Computed values

| Crystal | Space group | System | Functional | Remark | Result |
|---|---|---|---|---|---|
| a Ga dangling bond (backed by two As and one O) near the interface of Al2O3 on Ga-terminated GaAs(001) | - | 0.8 Å into the GaAs from interface 1, the upper cation-terminated (001) face of GaAs against Al2O3, total charge +1, reaction: Ga-H + H in a bond of the channel → bare Ga + H2 | HISS | one path at one site in one model; the bonds that change differ from those named; the reactants have a lower arrangement; not checked against measurements | forward activation energy 1.18 eV; ΔE = E_final − E_initial -0.07 eV |
| N vacancy near the Si3N4/polar-Al0.25Ga0.75N interfaces | - | 0.8 Å inside Al0.25Ga0.75N from its N-polar (000-1) interface with Si3N4 (interface 2), bonded to 3 Ga and 1 Si | DFT-HSE06 | one site in one model; a metastable level; this method missed its lab check | position of the vertical +3 → +2 level above the top of the valence band of Al0.25Ga0.75N 1.96 eV; ionic relaxation energy in charge state +2 after a vertical transition from charge state +3 0.96 eV; mass-weighted displacement ΔQ between charge states +3 and +2 3.5 amu^½ Å |
| MgO | #225 | C at the O position, charge -2, Oh symmetry, local vibrational mode: the only one, 3-fold degenerate | HSE06 at r2SCAN's lattice | its lab check passed, but had no case like this | harmonic frequency 786 cm⁻¹ |
| MoC | #187 | interstitial H diffusion, tunneling neglected, along the fastest direction [001], p(H2) = 1 bar, assuming a dilute solution and no compound formation | r2SCAN + harmonic transition-state theory | not checked against measurements; the barrier along one axis is at rougher settings; one hop wasn't confirmed by a DFT saddle, so a barrier may be higher | log₁₀[Φ/(atoms m⁻¹ s⁻¹)] at 100 °C 4.9; log₁₀[Φ/(atoms m⁻¹ s⁻¹)] at 400 °C 11.4; log₁₀[Φ/(atoms m⁻¹ s⁻¹)] at 800 °C 14.4 |
| gas-phase ion-pair formation e⁻ + MoCl3(OtBu) → MoCl3⁻ + OtBu⁺ (rearranged) + e⁻ | - | - | ωB97M-V//ωB97X-D3(BJ) | not checked against measurements | thermochemical threshold at 0 K 6.72 eV |
| dissociation of AlHF into AlH and F in the gas phase | - | - | ωB97M-V//ωB97X-D3(BJ) | not checked against measurements | bond dissociation energy at 0 K 5.12 eV |
| an O vacancy with added N near the interface of amorphous HfO2 on amorphous In2O3 | - | 2.4 Å into the amorphous In2O3 from interface 1 | DFT-HSE06 | one site in one model; a lower structure may be missing; includes a wider rearrangement of the stack; not checked against measurements | ΔE of the passivation reaction with N2 molecules as reference, E_F = midgap of a-In2O3 (ΔE < 0 exothermic) 1.32 eV; defect passivation energy using NH3 precursor, 3/2 H2 released, mid-gap Fermi level of amorphous In2O3 (negative = energy released) 2.43 eV |
| dimerized Si(100) (2×1) with a monolayer of H, one on each dimer atom | - | C atom (in C10H14IrO4; bonded to O and 2 C; one of 4 alike) of the adsorbed product of the step Si-H* + Ir(acac)3 → Si-Ir(acac)2* + Hacac, surface coverage 0.85 nm⁻² | HSE06 ΔSCF on r2SCAN+rVV10 geometries | not checked against measurements; the product may have lower forms; less sure, as electrons probably drifted into a level that the hole pulls down | core-level C 1s binding-energy shift (relative to C bonded to O and 2 C in gaseous Ir(acac)3) -0.22 eV |
| interstitial O in loosely packed, low-density amorphous InGaZnO4 (5.53 g/cm³) | - | site of a peroxide dumbbell at defect charge 0, one O lying 1.87 Å from Ga and 1.95 Å from Zn, its partner 1.96 and 2.19 Å from two Zn atoms | HISS | a learned potential made the glass; not checked against measurements, and a related check on crystals missed; a single hole may be bound too weakly; one site in one model; includes a lasting rearrangement of the glass | effective electron correlation energy (U) 0.50 eV |
| Cu | #225 | under (111)[-1-12] shear, all other stress components relaxed | DFT-PBEsol | the same calculation in r2SCAN missed its lab check; in r2SCAN an instability sets in before the peak | ideal shear strength τ_max (first peak of true stress vs. strain) 10.6 GPa |
| Sr + Rh system (two neutral atoms in free space) | - | lowest-lying state found, unrestricted orbitals | scalar-relativistic r2SCAN | - | number of spin-up minus spin-down electrons with the atoms 0.3 Å apart 1; number of spin-up minus spin-down electrons with the atoms 0.35 Å apart 1; number of spin-up minus spin-down electrons with the atoms 0.45 Å apart 3; number of spin-up minus spin-down electrons with the atoms 0.5 Å apart 1; number of spin-up minus spin-down electrons with the atoms 0.6 Å apart 1; number of spin-up minus spin-down electrons with the atoms 0.7 Å apart 1 |
| Ba + W system (two neutral atoms in free space) | - | lowest-lying state found, unrestricted orbitals | scalar-relativistic PBE0 | unlike r2SCAN's | number of spin-up minus spin-down electrons with the atoms 0.7 Å apart 4; number of spin-up minus spin-down electrons with the atoms 1.5 Å apart 2; number of spin-up minus spin-down electrons with the atoms 1.6 Å apart 2; number of spin-up minus spin-down electrons with the atoms 1.8 Å apart 2; number of spin-up minus spin-down electrons with the atoms 2 Å apart 2 |
| indium gallium oxide (amorphous, 3 In per 1 Ga) | - | O atom (bonded to 2 In and 1 Ga; 3.60 Å from the defect) at an O vacancy (charge 0; the missing O was bonded to 4 In; nearest metals In at 1.9 Å, In at 2.1 Å, In at 2.3 Å, In at 3.0 Å and Ga at 3.2 Å) | HSE06 on r2SCAN geometries | such values missed their lab check; a learned potential made the glass; it may ionize in a larger cell | ¹⁷O quadrupole coupling constant (C_Q) 4.61 MHz |
| the reaction ZnI* → Zn* + I* on Mo(110) | - | - | rev-vdW-DF2 | this method puts whole depositions too far uphill; a bond is so stretched that an adsorbate may be little more than its pieces | Δ_rE for separately adsorbed species -0.25 eV |
| MFM capacitor at 0 V (ferroelectric: tetragonal P4mm BaTiO3 (001), both electrodes: Au (001)) | - | 16 cation planes thick, ending in TiO2 below and BaO above, fcc Au strained to fit the film, abrupt single-domain model, polarized toward the top interface | r2SCAN+rVV10 | not checked against measurements; a band edge is near the Fermi level in r2SCAN+rVV10, so carriers may spill into the film | ratio of the out-of-plane polarization in the middle of the film to that of the bulk 103 % |
| reaction Ru(C2H5)Cp(CO)* → RuCp(CO)* + C2H5* on Ru(0001) | - | - | RPBE//rev-vdW-DF2 | this method puts whole depositions too far uphill | Δ_rE for separately adsorbed species -0.82 eV |